First-principles data

## ordered Ta0.375Nb0.625N (Pm, #6), pressure: 8 GPa
GGA-PBE results
density of states within about 0.4 eV of the Fermi level: 0.192 states/eV per atom

## Ti3NbO8 (C2/m, #12)
revPBE results
remark: doubtful
density of states within about 0.4 eV of the Fermi level: 0.363 states/eV per atom

## Co2WReO8 (P2)
GGA-PBEsol results
density of states within about 0.4 eV of the Fermi level: 0.537 states/eV per atom
spin polarisation near the Fermi level: -96.94 %
largest spin moment on one atom: 2.347 μB

## RuPbS4 (Cmmm, #65)
AM05 results
density of states within about 0.4 eV of the Fermi level: 0.999 states/eV per atom
largest spin moment on one atom: 0.000 μB

## ordered Mo0.5W0.5N (P-6, #174), at the lattice parameters of ZrWN2
MS2 results
density of states within about 0.4 eV of the Fermi level: 0.872 states/eV per atom

## AuSb2GaTe5 (P-3m1), P-3m1 order with 0% unlike pairs
LDA results
density of states within about 0.4 eV of the Fermi level: 0.485 states/eV per atom

## In6Au4K (P-6m2, #187)
r²SCAN results
density of states within about 0.4 eV of the Fermi level: 0.318 states/eV per atom

## ordered Zr0.25Ti0.75Si (Cc, #9), +1.5% biaxial strain in (001), no Poisson relaxation
GGA-PBEsol results
density of states within about 0.4 eV of the Fermi level: 0.434 states/eV per atom

## NbWV2S8 (P-6m2), no spin
rSCAN results
remark: doubtful
density of states within about 0.4 eV of the Fermi level: 0.534 states/eV per atom

## ordered Sn0.75Si1.25GeC (P3m1, #156), pressure: 7.5 GPa
LDA results
density of states within about 0.4 eV of the Fermi level: 0.152 states/eV per atom

## Al2GaAs3 (Cmcm, #63)
GGA-PBE results
density of states within about 0.4 eV of the Fermi level: 0.369 states/eV per atom

## SnTi2TaSe8 (P2/m, #10), pressure: 1 GPa
r²SCAN results
remark: doubtful
density of states within about 0.4 eV of the Fermi level: 0.297 states/eV per atom

## ReNbS2Te2 (Pmn21, #31), (001) plane strained biaxially by +1.2%
r2SCAN+D3(BJ) results
density of states within about 0.4 eV of the Fermi level: 0.348 states/eV per atom
energy relative to the unstrained cell: 3.718 meV/atom
mean in-plane stress, positive in tension: 2.163 GPa

## Zn4CuMn3 (Im-3m, #229), (111) plane strained biaxially by -3%
GGA-PBEsol results
density of states within about 0.4 eV of the Fermi level: 0.545 states/eV per atom
largest spin moment on one atom: 3.120 μB

## Nb5TaTiN7 (I4mm, #107), pressure: 2 GPa
PW91 results
density of states within about 0.4 eV of the Fermi level: 0.448 states/eV per atom

## TaW2SnSe3S5 (P3m1)
PBE+D3(BJ) results
density of states within about 0.4 eV of the Fermi level: 0.323 states/eV per atom